Crystal, Space group, Method, "Energy of mixing ΔE_mix (reference states: SnGe2Se6 and SnSi2Se6, both in space group C2/c) [meV per atom]"
Sn2SiGe3Se12, "P1, no. 1", HSE, -0.347
Sn2Si3GeSe12, P1, r²SCAN, -0.328